With r²SCAN on HSE06 geometries, we obtain for La on Hf's site next to Mg on Hf's site in HfO2 (Pca21) (charge 0, spin 1/2, about C1 symmetry, nucleus: Hf with 7 O at 2.03 to 2.26 Å, 2.11 Å from the atom with the most spin) (remark: the electron may be partly the host's own) a spin density integrated over the atom's Voronoi cell of -0.016 electrons. With r²SCAN on HSE06 geometries, we obtain for Cd on Si's site in 4H-SiC (P63mc) (4H polytype, charge +1, spin 3/2, on the hexagonal site of Si, about C3v symmetry, nucleus: Si with 4 C at 1.86 to 1.88 Å, 1.86 Å from the atom with the most spin, mean of 3 alike, the higher in isotropic coupling's size of 2 such) a spin density integrated over the atom's Voronoi cell of 0.005 electrons.